Computed values

With rVV10, we obtain for TiWS2Te2 (P-6m2) (+1% uniaxial strain along [11-20]) a V/N of 22.8 Å3/atom.

Calculations on Sr$_2$Cd$_4$AlInSi$_2$ (C2) with r2SCAN+SOC yield a heat of formation of -0.29 eV atom⁻¹.

With EAM (force field), we obtain for WAu$_4$ (R-3m) a bulk modulus of 166 GPa.

Calculations on In4AuSb4As (Imm2) with DFT-r2SCAN yield a calculated electronic band gap of 0.00 eV.

With RPA@r2SCAN, we obtain for Ag$_4$TeSe (P4mm) a heat of formation of -0.04 eV atom⁻¹.

With DFT-HSE06, we obtain for Lu$_2$SnSe (R-3m) (in the unit cell of La$_2$SnSe) a N(E) within ~0.2 eV of E$_F$ of 0.116 states/eV per atom.

Calculations on Ac$_2$SeSBr$_2$ (P-4m2) with DFT-r2SCAN yield a lowest ω$_{opt}$(Γ) (< 0 if imaginary) of 54.27 cm⁻¹, a direction-averaged optical dielectric constant of 4.560, a directionally averaged long-wavelength refractive index of 2.135 and a birefringence (n$_e$ − n$_o$) of -0.101.

Calculations on Cd3Zn4Se7 (R3m) (+1% biaxial strain in the (0001) plane) with DFT-r2SCAN yield a strain energy per atom of 1.605 meV/atom and an average in-plane stress (σ$_{xx}$ + σ$_{yy}$)/2 (tensile > 0) of 1.004 GPa.

With TASK, we obtain for ottemannite (tin sesquisulfide) a calculated smallest direct gap of 1.691 eV.

With PET-OMAD-S (machine-learned potential), we obtain for V$_3$MoRu$_2$ (P4/mmm) a heat of formation of -0.25 eV atom⁻¹.

With DFT-HSE06, we obtain for Ba$_2$Au$_2$In (Immm) a heat of formation of -0.64 eV atom⁻¹.

With DFT-r2SCAN, we obtain for AuIrSe$_2$ (R-3m) a directionally averaged hole effective mass (harmonic mean) of 0.669 m0.

Calculations on SnSi$_3$ (Cm) (-1.5% isotropic strain within the (001) plane) with DFT-r2SCAN yield a lowest ω$_{opt}$(Γ) (< 0 if imaginary) of 57.54 cm⁻¹.

Calculations on WSnS$_2$Se$_2$ (P-3m1) with DFT-HSE06 (remark: doubtful: it includes the strain energy of another functional's geometry) yield a heat of formation of -0.30 eV atom⁻¹.

With DFT-r2SCAN, we obtain for K$_2$TeBr$_4$I$_2$ (I4/m) a V/N of 37.4 Å3/atom.

With r2SCAN+rVV10, we obtain for V$_4$Ir (C2/m) a N(E) within ~0.2 eV of E$_F$ of 0.645 states/eV per atom.